DFT results

reaction Al(N(CH3)2)2(acac)* → Al(N(CH3)2)2* + acac* on Al/Cu-terminated η2-CuAl(001) (axes b < c < a), acac: acetylacetonate by harmonic transition-state theory on rev-vdW-DF2 (remark: this method missed its lab check on barriers; no saddle, and the path may rise further) → log10 of the forward rate constant in s⁻¹ (200 °C) -0.3, log10 of the forward rate constant in s⁻¹ (300 °C) 2.2, log10 of the forward rate constant in s⁻¹ (400 °C) 3.9, log10 of the backward rate constant in s⁻¹ (300 °C, per site at unit coverages) 2.6, log10 of the reaction probability per collision from the gas (300 °C) 0.0
α-cristobalite SiO2(101) surface with 4.9 single silanol groups/nm², reaction O-H* + SiMe2(OMe)2 → O-SiMe2(OMe)* + MeOH (first ligand exchange), simulation box cross-sectional area: 1.63 nm2 by rev-vdW-DF2//r2SCAN+rVV10 (remark: not checked against measurements) → adsorption energy before reaction (negative if bound) -0.92 eV, reaction energy (from the separated reactants to the separated products) -0.44 eV, reaction energy (from the separated reactants to the separated products, at the best site found) -0.63 eV, reaction energy (from the separated reactants to the adsorbed products, before desorption) -1.07 eV, desorption energy of the gaseous product 0.63 eV
bare, unpassivated (110) In0.5Ga0.5As, surface In atom (bonded to 3 As, and to Br of the adsorbate; 0.3 Å below the adsorbate-free surface's top heavy atom) beside reacted HBr (split into Br (on In) and H (on As)), surface coverage 0.69 nm⁻² by r2SCAN on r2SCAN+rVV10 geometries (remark: the alloy is an ordered stand-in; other products may be lower) → Bader charge of In (ground state) 0.92 e, Bader charge of In (with the core hole, counting its charge) 1.03 e
MgO in Fm-3m, Sc on Mg's site next to Sc on Mg's site, charge 0, spin 1, about D2h symmetry, nucleus: Mg with 6 O at 2.08 to 2.15 Å, 2.95 Å from the atom with the most spin, mean of 4 alike by HSE06 (remark: the isotropic part lacks core polarization) → isotropic ²⁵Mg hyperfine coupling a -0.09 MHz, axial ²⁵Mg hyperfine coupling b (A∥ = a + 2b) -0.24 MHz
amorphous oxide of In and Zn in the atomic ratio 2:1, O atom (bonded to 3 In and 1 Zn; 3.25 Å from the defect) at an O vacancy holding two H (charge 0; as two H on metals; the missing O was bonded to 4 In; nearest metals In at 2.1 Å, In at 2.3 Å, In at 2.4 Å, In at 2.8 Å and Zn at 3.7 Å) by LAK on r2SCAN geometries (remark: such values missed their lab check; a learned potential made the glass) → quadrupole coupling C_Q of ¹⁷O 2.53 MHz
monoclinic HfO2 in P21/c, interstitial F, charge -1 by PBEsol (partly with r2SCAN force constants) + T-matrix (remark: not checked against measurements; the defect's scattering is probably a little low; a charged defect's resonance can depend on the cell's size; the host's anharmonic force constants fit less well than usual) → lowest resonant phonon-scattering frequency (sharp or broad, from the scattering phase shifts) 4.7 THz
elementary step Al(CH3)2Cl* → Al(CH3)2* + Cl* on CoAl(110) (Al/Co termination, PF3 precoverage 3.3 nm⁻²), slab area 0.91 × 10⁻¹⁴ cm² per cell by rev-vdW-DF2 (remark: this method missed its lab check on clean surfaces' barriers; the saddle is mainly another motion than the bond's breaking; the clean surface's value is doubtful) → energy of the transition state less that on the clean surface, both relative to the gas 0.42 eV
SiH/Rh(100), slab area 1.16 × 10⁻¹⁴ cm² per cell by rev-vdW-DF2 (remark: lies above a mixture of thinner and denser layers in rev-vdW-DF2) → work function (2.6 per nm²) 5.25 eV, mean Bader charge per adsorbate (2.6 per nm²) 0.69 e
surface reaction of adsorbed MoF5 with adsorbed Si, giving adsorbed MoF4 and SiF, on the mixed Mo/Si-terminated (110) face of tetragonal MoSi2 by optB88-vdW//rev-vdW-DF2 (remark: this method puts whole depositions too far uphill) → reaction energy (each species adsorbed separately) -0.72 eV
Ga substituting for one Si atom at a depth of 5.0 Å in Ni/Si-terminated NiSi(010), axis convention b < a < c by BEEF-vdW on rescaled rev-vdW-DF2 geometries (remark: the same calculation in rev-vdW-DF2 missed its lab check on pure metals) → substitution energy (Ga taken from gaseous GaH3 minus 3/2 H2, Si returned to solid Si) -1.05 eV
Ge dangling bond (backed by two Si and one Ge) with B in place of the Ge near the interface of SiO2 on relaxed Si0.5Ge0.5(001), distance from interface 1 into the Si0.5Ge0.5: 0.9 Å by r²SCAN (remark: one site in one model; shallow levels aren't counted) → stable charge with the Fermi level at the VBM of Si0.5Ge0.5 0.00 e, stable charge with the Fermi level at the CBM of Si0.5Ge0.5 -1 e
non-crystalline Y2O3, one H2 molecule, at rest in the lowest-energy site of one cell, centered 2.28 Å from the nearest atom of the pristine glass, shortest contact H–O 2.05 Å by r2SCAN+rVV10 (remark: a learned potential made the glass; for the intact gas, which may also react with the glass) → Bader charge of the molecule -0.05 e, bond length in the molecule 0.764 Å, largest displacement of an atom of the glass 0.16 Å, strain energy of the glass 0.06 eV
breaking of the Si-N bond by OH⁻(aq) in SiN_x modeled as the cluster SiF3-N(SiH3)2, plus 2 explicit H2O, etchant conc. 1 M, proceeding associatively by LC-ωPBE-D3(BJ)/SMD//B3LYP-D4 (remark: this method missed its lab check; ωB97M-V's Si-N barriers are far below those from measured etch rates) → Gibbs energy barrier at 25 °C (largest rise from the reactants or any minimum reached first) 75.0 kJ/mol, log10 of the Eyring rate per bond in s⁻¹ (25 °C, 1 mol/L of etchant) -0.3
hexagonal GaN, P–H complex (P_N–H_i), spin state with total moment 1 μB for defect charge 0 and 0 μB for defect charge -1, metastable form of the defect at charge 0 by DD-r2SCAN (remark: one charge is never the lowest (negative U)) → mass-weighted displacement ΔQ between the charge states (0/-1) 1.90 amu^½ Å, largest displacement of an atom between the charge states (0/-1) 0.21 Å
amorphous oxide with a metal composition of In:Ga:Zn = 5:1:3, O atom (bonded to 1 Ga and 3 Zn; 3.11 Å from the defect) at interstitial H (charge -1; as a hydroxyl; nearest metals Zn at 2.4 Å, Zn at 2.5 Å, In at 2.7 Å, In at 3.0 Å and Zn at 3.1 Å) by r²SCAN (remark: such values missed their lab check; a learned potential made the glass; it may ionize in a larger cell; metals trap two of the electrons, and in HSE06 such forms are almost never as stable as charge +1) → quadrupole coupling C_Q of ¹⁷O -2.02 MHz, field-gradient asymmetry η 0.86
V in Im-3m, Cl interstitial (Cl_i), ground-state configuration, Cl adjacent to 6 V by r²SCAN (remark: run without spin, though r2SCAN would give the crystal moments) → Bader charge of Cl -1.33 e, Bader volume of Cl 14.5 Å³
clean Mo(110), band of the Mo-O stretch of O bonded to C and three Mo (mixed with the skeletal bend at Mo bonded to 10 Mo and O; the lower in wavenumber of 2 such; one mode per cell) at the reacting site before the step OMe* + H* → MeOH (earlier: MeOH dissociates at a bond to H), computational cell 1.1 nm² in area by r2SCAN+rVV10 (remark: not checked against measurements) → infrared intensity (per cell, field normal to the surface) 0.1 km/mol
Si3N4/Al0.25Ga0.75N (polar faces), Ga atom (bonded to 3 N at 1.95 to 2.07 Å and 1 Si at 2.40 Å; 1.8 Å from the defect's centre; 0.6 Å into the Al0.25Ga0.75N from the interface at the metal face (0001) of Al0.25Ga0.75N) at an N vacancy (charge -1; 1.2 Å into the amorphous Si3N4 from the interface at the metal face (0001) of Al0.25Ga0.75N) in a stack by HSE06 (remark: one small model of the interface) → intrinsic-atomic-orbital (IAO) charge of Ga (ground state) 0.55 e
initially unpassivated ruthenium (10-10) surface with chlorine adsorbed to an areal density of 2.2 atoms/nm², periodic surface cell, 0.92 nm² in area by r2SCAN+rVV10 (remark: its electronic state is in doubt; r2SCAN+rVV10's magnetism here may be an artefact) → number of broken back bonds in the cell 0
hydroxylated (001) face of anatase-phase TiO2 bearing 4.7 terminal OH groups per square nanometer, Si atom (bonded to N and 3 C) of intact adsorbed trimethyl(pyrrolidino)silane, surface coverage 0.78 nm⁻² by HSE06 ΔSCF on r2SCAN+rVV10 geometries (remark: not checked against measurements; the real surface's full reconstruction is left out; at best metastable, as a reacted form is lower) → core-level Si 2p3/2 binding-energy shift (relative to Si bonded to N and 3 C in gaseous SiMe3(NC4H8)) 0.22 eV
zincblende CdTe in F-43m, Re-for-Cd substitution (ReCd), spin state with total moment 4 μB for defect charge +1 and 5 μB for defect charge 0, metastable form of the defect at charge +1 by DD-r2SCAN → transition level above valence band (+1/0) 0.70 eV, transition level below conduction band (+1/0) 1.10 eV
bare (010) face of beta-Ga2O3, F atom (in C4F5; bonded to C; F-C 1.39 Å; one of 4 alike) of reacted hexafluorobutadiene (split into F (on Ga) and C4F5 (on Ga and O)), surface coverage 0.73 nm⁻² by r2SCAN on r2SCAN+rVV10 geometries (remark: the surface is metastable, as it has a lower form; other products may be lower) → Bader charge of F (ground state) -0.66 e, Bader charge of F (with the core hole, counting its charge) 0.06 e, adsorbate's gain of Bader electrons with the core hole (which overstates the charge transfer) 0.36, range of the initial-state F 1s shifts over the like atoms (highest less lowest) 0.23 eV
amorphous oxide of In and Ga in the atomic ratio 1:2, Ga atom (bonded to 5 O at 1.85 to 2.05 Å), quenched, defect-free, sample ID 6 by HSE06 on r2SCAN geometries (remark: such values missed their lab check; a learned potential made the glass) → quadrupole coupling C_Q of ⁷¹Ga 13.6 MHz
aqueous conversion of [Pb(C2H7O7P2)(H2O)4]⁺ (distorted pentagonal pyramidal, singlet, ligand bound by 2 phosphoryl O, protonated at alcohol O and phosphoryl O ×3) to [Pb(C2H7O7P2)(H2O)]⁺ (trigonal pyramidal, singlet, ligand bound by 2 phosphoryl O, protonated at alcohol O and phosphoryl O ×3), balanced by liquid water; ligand, in any protonation state: 1-hydroxyethane-1,1-diphosphonate by ωB97M-V/SMD//B3LYP-D4 with no outer waters (remark: not checked against measurements) → standard Gibbs energy change at 25 °C -15.5 kJ/mol
amorphous SiO2 with one OH group per six Si atoms (Si36O75H6 model), reaction Si-O + H2S → Si-SH + H-O of one molecule with one Si-O bond, at the bond with the most stable TS found by r2SCAN+rVV10 (remark: barely checked against measurements; the glass is a bond-switching model; probably about 0.2 eV too low, to judge by coupled cluster on molecules) → activation barrier (from the molecule's lowest state beside the bond) 1.38 eV
bixbyite In2O3 in Ia-3, Al–Al complex (AlIn–AlIn), charge +1, spin 1/2, on the In site with 6 O at a mean 2.18 Å and the In site with 6 O at a mean 2.19 Å, about C1 symmetry, nucleus: In with 6 O at 2.11 to 2.34 Å, 2.34 Å from the atom with the most spin by HSE06 → quadrupole coupling eQVzz/h of ¹¹⁵In 214 MHz, field-gradient asymmetry η 0.54, net spin on the atom (in its Voronoi cell) -0.003 electrons, net s spin on the atom (in its PAW sphere) -0.002 electrons, net p spin on the atom (in its PAW sphere) -0.003 electrons, net d spin on the atom (in its PAW sphere) 0.001 electrons
HBr adsorbed on bare RuO2(110), coverage 0.85 per nm², reacted: split into Br (on Ru) and H (on O), 1 Br-H bond opened by r2SCAN+rVV10 (remark: the slab's magnetism is unchecked; the slab's magnetism is probably much exaggerated) → shortest bond from adsorbate Br to surface Ru 2.47 Å, shortest bond from adsorbate H to surface O 0.98 Å, shortest hydrogen bond (O-H···Br, from the surface's H to the acceptor) 2.39 Å
ordered GeSe0.25S0.75 in P-1, Pd-for-Ge substitution (PdGe), chemically ordered alloy, 2i lattice site, coordination shell of 2 S and 1 Se with mean radius 2.48 Å by HSE06 → zero phonon line (hole capture at charge -2) 0.95 eV, relaxation energy (hole capture at charge -2) 0.34 eV, mean phonon energy (hole capture at charge -2) 18 meV, lower bound on the Huang Rhys factor (hole capture at charge -2) 18.1, classical barrier to nonradiative capture (hole capture at charge -2) 0.28 eV, emission peak if radiative (hole capture at charge -2) 0.61 eV
ZB InP, Ag-for-In substitution (AgIn), total magnetic moment 2 μB for q = 0 and 1 μB for q = -1 by DD-r2SCAN → transition level above valence band (0/-1) 0.40 eV, transition level below conduction band (0/-1) 1.08 eV
amorphous In-Ga oxide (In:Ga = 3:1), In atom (bonded to 6 O at 2.11 to 2.29 Å) (the higher in coupling of 2 such), defect-free, quenched sample 5 by r²SCAN (remark: such values missed their lab check, which had only other elements; a learned potential made the glass; the sign means little, as η is near 1) → quadrupole coupling C_Q of ¹¹⁵In 151 MHz, field-gradient asymmetry η 1
luzonite-type Ga0.75Al0.25As, Au-for-Ga substitution (AuGa), ordered alloy by r2SCAN with HSE06 band edges (remark: a lower state may be missing) → highest stable charge 0.00 e
diamond (C), substitutional Ir (IrC), 1×10²⁰ cm⁻³ of defects in the -1 charge state, neglecting phonon-carrier scattering by r2SCAN + T-matrix and Boltzmann transport (remark: this method missed its lab check on dopants that give free carriers) → mean phonon-defect scattering rate (4 THz) 190 ns⁻¹, mean phonon-defect scattering rate (6 THz) 180 ns⁻¹, mean phonon-defect scattering rate (8 THz) 79 ns⁻¹, mean phonon-defect scattering rate (12 THz) 130 ns⁻¹, mean phonon-defect scattering rate (16 THz) 170 ns⁻¹, mean phonon-defect scattering rate (24 THz) 130 ns⁻¹